According to DFT-r2SCAN, a neutral O vacancy (site 4 of 4) in YLuTa2O8 (C2) (24-atom cell) has a largest shift of a host atom of 0.241 Å.

According to HSEsol+SOC, the (100) surface of Pb3S2Se (Immm, No. 71) (10.5 Å thick layer) has an electron affinity of 4.73 eV.

According to DFT-HSE06, substitutional yttrium on the calcium site in CaCu3O4 (Cmmm, No. 65) (on 1 of 4 sublattice sites) (remark: doubtful: the moment doesn't fit the electron count, so bands are partly filled on this k-mesh) has a computed widest gap near the Fermi level of 2.128 eV, a computed gap between filled and empty levels of 0.000 eV, a net spin moment of the cell of 4.5 μB and a largest spin moment on one atom of 0.632 μB.

At the optPBE-vdW level, Y2InGaAl3N7 (Cm) shows a mean electron mass of 0.28 electron masses.

According to DFT-PBEsol, Cd4Zn2Se3STe2 (Cm, No. 8) has a volume of 27.6 Å³ per atom.

At the SCAN level, K substituting for Rb (site 1 of 2) in RbSe (P31m) (1 in 18) (remark: doubtful: it includes the strain energy of another functional's geometry) shows a substitution energy of -0.01 eV.

At the rVV10 level, Bi substituting for Pd (site 3 of 3) in vysotskite (PdS) (P42/m) (1 in 16) (remark: doubtful: it includes the strain energy of another functional's geometry) shows a substitution energy of 0.54 eV.

At the HISS level, the (010) surface of ThZrTiO6 (Cm) (7.8 Å film) shows a computed band gap of 5.86 eV.

According to DFT-HSE06, Sr3Ti2O6 (I4/mmm, No. 139) has a density of states within about 0.4 eV of the Fermi level of 0.187 states/eV per atom.

According to DFT-r2SCAN, V substituting for Ta (site 4 of 4) in Ta4MoS10 (R3m) (25% V) has a density of states within about 0.4 eV of the Fermi level of 0.344 states/eV per atom, a spin polarisation near the Fermi level of -22.42 %, a net spin moment of the cell of 2.799 μB and a largest spin moment on one atom of 1.043 μB.

According to DFT-r2SCAN, Zr4GaC2P (P-6m2, No. 187) has a density of states within about 0.4 eV of the Fermi level of 0.358 states/eV per atom.

According to DFT-PBEsol, the (110) surface of ZrV4Ru5 (P4/mmm) (8.4 Å film) has a surface energy of 2.66 J/m².

According to DFT-r2SCAN, the (0001) surface of Sc4Co2Cu (R-3m, No. 166) (7.0 Å thick layer) has a surface energy of 1.14 J/m².

According to DFT-r2SCAN, substitutional bismuth on the tin site in HfRh6Sn (P4/mmm, No. 123) (on 1 of 4 sublattice sites) has a density of states within about 0.4 eV of the Fermi level of 0.787 states/eV per atom.

At the PET-OMAD-S (machine-learned potential) level, Ta5WAu2 (P-4m2, No. 115) shows a bulk modulus of 207 GPa.

According to MACE-MPA-0 (machine-learned potential), Sc3CoGa3Sn2 (P-62m) has a volume of 19.3 Å³ per atom.